DFT results

orthorhombic In₃P₂As (space group Imm2, no. 44) / PBEsol / Voigt–Reuss–Hill shear modulus 30.33 GPa / E_VRH 78.39 GPa / Poisson's ratio (Hill) 0.292 / theoretical Vickers hardness (Hv, empirical model) 4.579 GPa / longitudinal acoustic velocity (polycrystalline average) 4.515 km/s
trigonal HfTa₄NbC₆ (space group P3m1, no. 156) / PET-MAD-S 1.6 (machine-learned potential) / Voigt–Reuss–Hill shear modulus 149.9 GPa / E_VRH 375.6 GPa / c11 448.9 GPa / c12 136.2 GPa / c13 182.9 GPa / c33 380.1 GPa
HfTeS4 (space group C2/m) / PET-OMAD-S+D3(BJ) (machine-learned potential) / Voigt–Reuss–Hill shear modulus 28.99 GPa / E_VRH 70.69 GPa / Poisson's ratio (Hill) 0.219
trigonal ordered HgS₀.₃₇₅Se₀.₁₂₅Te₀.₅ (space group P3m1, no. 156) / PBEsol / Voigt–Reuss–Hill shear modulus 12.57 GPa / E_VRH 34.63 GPa / c11 63.52 GPa / c12 40.37 GPa / c13 33.52 GPa / c33 80.93 GPa
orthorhombic TiSi₃C₄ (space group Pmm2, no. 25) / SevenNet-l3i5 (machine-learned potential) / Voigt–Reuss–Hill shear modulus 84.93 GPa / E_VRH 220.6 GPa / Poisson's ratio (Hill) 0.298 / longitudinal acoustic velocity (polycrystalline average) 9.315 km/s / polycrystalline transverse sound velocity 4.993 km/s / θD^el 747.0 K
cubic MnFe₂Sn (space group Fm3̄m, no. 225) / SevenNet-l3i5 (machine-learned potential) (remark: not the ground state) / Voigt–Reuss–Hill shear modulus 38.75 GPa / E_VRH 106.4 GPa / c11 174.5 GPa / c12 122.3 GPa / c44 50.51 GPa / Poisson's ratio (Hill) 0.373
trigonal Ag₄CuIn (space group P3m1, no. 156) / SevenNet-0 (machine-learned potential) / Voigt–Reuss–Hill shear modulus 16.44 GPa / E_VRH 46.20 GPa / c11 98.22 GPa / c12 74.41 GPa / c13 66.22 GPa / c33 123.7 GPa
cubic ordered Zr₀.₇₅Ti₀.₂₅AgIn (space group P4̄3m, no. 215) / SG4 / Voigt–Reuss–Hill shear modulus 38.81 GPa / E_VRH 103.3 GPa / largest normal-mode wavenumber at the simulation cell's Brillouin-zone center 208.5 cm-1 / alloy formation enthalpy from the F4̄3m parent compounds ZrAgIn and TiAgIn 6.528 meV atom⁻¹ / Poisson's ratio (Hill) 0.331 / longitudinal acoustic velocity (polycrystalline average) 4.452 km/s
Ag2HgZrTe4 (space group I-42m) / PBEsol / Voigt–Reuss–Hill shear modulus 6.53 GPa / E_VRH 18.72 GPa / c11 52.93 GPa / c12 45.42 GPa / c13 41.86 GPa
monoclinic ordered BeTe₀.₇₅S₀.₂₅ (space group Pm, no. 6) / MACE-MPA-0+D3(BJ) (machine-learned potential) / Voigt–Reuss–Hill shear modulus 21.31 GPa / E_VRH 53.06 GPa / largest normal-mode wavenumber at the simulation cell's Brillouin-zone center 534.8 cm-1 / alloy formation enthalpy from the R3̄m parent compounds BeTe and BeS 40.70 meV atom⁻¹ / Poisson's ratio (Hill) 0.245
LaAgMo2O8 (space group I-4) / PBEsol / Voigt–Reuss–Hill shear modulus 24.43 GPa / E_VRH 66.58 GPa / c11 124.8 GPa / c12 71.65 GPa / c13 56.93 GPa
tetragonal CuGa₂AsSe₂ (space group I4̄m2, no. 119) / PET-MAD-S 1.6 (machine-learned potential) / Voigt–Reuss–Hill shear modulus 31.85 GPa / E_VRH 81.80 GPa / c11 112.6 GPa / c12 26.57 GPa / c13 49.38 GPa / c33 92.24 GPa
cubic MgZr₃O (space group Pm3̄m, no. 221) / PBEsol / Voigt–Reuss–Hill shear modulus 30.41 GPa / E_VRH 84.47 GPa / c11 158.0 GPa / c12 110.6 GPa / c44 35.97 GPa / Poisson's ratio (Hill) 0.389
tetragonal TiAuIn₂ (space group P4/mmm, no. 123) / SevenNet-0 (machine-learned potential) / Voigt–Reuss–Hill shear modulus 13.39 GPa / E_VRH 38.29 GPa / c11 105.9 GPa / c12 82.04 GPa / c13 82.87 GPa / c33 108.1 GPa
orthorhombic Ca₃SSe₂ (space group Immm, no. 71) / PET-OMAD-S (machine-learned potential) / Voigt–Reuss–Hill shear modulus 34.89 GPa / E_VRH 85.79 GPa / Poisson's ratio (Hill) 0.230 / longitudinal acoustic velocity (polycrystalline average) 5.298 km/s / polycrystalline transverse sound velocity 3.139 km/s / θD^el 357.6 K
monoclinic AuAgSe₄ (space group P2/c, no. 13) / PBEsol / Voigt–Reuss–Hill shear modulus 21.68 GPa / E_VRH 55.55 GPa / Poisson's ratio (Hill) 0.281 / longitudinal acoustic velocity (polycrystalline average) 3.033 km/s / polycrystalline transverse sound velocity 1.673 km/s / θD^el 197.6 K
rhombohedral Zn₇S₆Se (space group R3m, no. 160) / PET-OMAD-S+D3(BJ) (machine-learned potential) / Voigt–Reuss–Hill shear modulus 32.35 GPa / E_VRH 85.42 GPa / c11 131.9 GPa / c12 57.09 GPa / c13 48.38 GPa / c33 141.2 GPa
PtAuAl2 (space group Fm-3m) / PET-OMAD-S (machine-learned potential) / Voigt–Reuss–Hill shear modulus 29.67 GPa / E_VRH 83.77 GPa / c11 172.8 GPa / c12 150.7 GPa / c44 56.03 GPa / Poisson's ratio (Hill) 0.412
orthorhombic Cu₂SiTe₃ (space group Cmc2₁, no. 36) / SevenNet-0 (machine-learned potential) / Voigt–Reuss–Hill shear modulus 7.00 GPa / E_VRH 20.04 GPa / Poisson's ratio (Hill) 0.431 / longitudinal acoustic velocity (polycrystalline average) 3.222 km/s / polycrystalline transverse sound velocity 1.119 km/s / θD^el 126.8 K
LiNbCu4 (space group F-43m) / PET-OMat-S (machine-learned potential) / Voigt–Reuss–Hill shear modulus 49.03 GPa / E_VRH 128.5 GPa / c11 160.9 GPa / c12 88.90 GPa / c44 60.27 GPa / Poisson's ratio (Hill) 0.310
monoclinic ordered Ga₀.₂₅Al₀.₇₅P₀.₂₅Sb₀.₇₅ (space group Pm, no. 6) / PET-OMAD-S (machine-learned potential) / Voigt–Reuss–Hill shear modulus 29.80 GPa / E_VRH 75.91 GPa / Poisson's ratio (Hill) 0.274 / theoretical Vickers hardness (Hv, empirical model) 4.500 GPa / longitudinal acoustic velocity (polycrystalline average) 4.725 km/s / polycrystalline transverse sound velocity 2.637 km/s
triclinic HgGa₂SeTe₃ (space group P1, no. 1) / PET-OMat-S (machine-learned potential) / Voigt–Reuss–Hill shear modulus 16.33 GPa / E_VRH 40.69 GPa / Poisson's ratio (Hill) 0.245 / longitudinal acoustic velocity (polycrystalline average) 2.863 km/s / polycrystalline transverse sound velocity 1.663 km/s / θD^el 172.7 K
tetragonal YGa₆AlN₈ (space group P4̄2m, no. 111) / PET-OMAD-S (machine-learned potential) / Voigt–Reuss–Hill shear modulus 71.07 GPa / E_VRH 187.0 GPa / c11 236.4 GPa / c12 133.9 GPa / c13 138.1 GPa / c33 225.5 GPa
Ti2VC2 (space group R-3m) / PET-OMat-S (machine-learned potential) / Voigt–Reuss–Hill shear modulus 101.4 GPa / E_VRH 258.1 GPa / c11 386.4 GPa / c12 98.69 GPa / c13 93.83 GPa / c33 357.3 GPa
NaZn2GaO4 (space group I-42m) / MACE-MPA-0 (machine-learned potential) / Voigt–Reuss–Hill shear modulus 33.90 GPa / E_VRH 91.53 GPa / c11 134.2 GPa / c12 85.03 GPa / c13 91.47 GPa / c33 114.0 GPa
hexagonal TiZrWN₃ (space group P6̄, no. 174) / MACE-MPA-0 (machine-learned potential) / Voigt–Reuss–Hill shear modulus 114.3 GPa / E_VRH 304.5 GPa / c11 468.6 GPa / c12 210.1 GPa / c13 187.4 GPa / c33 637.3 GPa
MgO2 (space group Pa-3) / PBEsol / Voigt–Reuss–Hill shear modulus 85.97 GPa / E_VRH 213.0 GPa / c11 253.2 GPa / c12 77.04 GPa / c44 84.60 GPa
cubic BaPbGe₂O₆ (space group Fm3̄m, no. 225) / PBEsol / Voigt–Reuss–Hill shear modulus 114.5 GPa / E_VRH 280.4 GPa / c11 274.0 GPa / c12 117.3 GPa / c44 147.7 GPa / Poisson's ratio (Hill) 0.224
monoclinic CuAgGeSeTe₂ (space group P2₁, no. 4) / PET-OMat-S (machine-learned potential) / Voigt–Reuss–Hill shear modulus 14.43 GPa / E_VRH 39.17 GPa / largest normal-mode wavenumber at the simulation cell's Brillouin-zone center 215.2 cm-1 / alloy formation enthalpy from the Cmc21 parent compounds Ag₂GeSeTe₂ and Cu₂GeSeTe₂ 0.172 meV atom⁻¹ / Poisson's ratio (Hill) 0.357 / longitudinal acoustic velocity (polycrystalline average) 3.369 km/s
rhombohedral CsNa₂As (space group R3m, no. 160) / MACE-MPA-0 (machine-learned potential) / Voigt–Reuss–Hill shear modulus 7.52 GPa / E_VRH 18.57 GPa / c11 33.93 GPa / c12 8.41 GPa / c13 1.44 GPa / c33 20.14 GPa
rhombohedral CdTlAsSe (space group R3m, no. 160) / PET-OMat-S+D3(BJ) (machine-learned potential) / Voigt–Reuss–Hill shear modulus 16.08 GPa / E_VRH 43.08 GPa / c11 71.91 GPa / c12 34.08 GPa / c13 28.54 GPa / c33 75.94 GPa
BaCa2Si6 (space group R-3) / PET-OMAD-S (machine-learned potential) / Voigt–Reuss–Hill shear modulus 33.79 GPa / E_VRH 85.02 GPa / largest normal-mode wavenumber at the simulation cell's Brillouin-zone center 427.6 cm-1 / alloy formation enthalpy from the P3̄m1 parent compounds BaSi₂ and CaSi₂ 8.895 meV atom⁻¹ / Poisson's ratio (Hill) 0.258 / longitudinal acoustic velocity (polycrystalline average) 5.680 km/s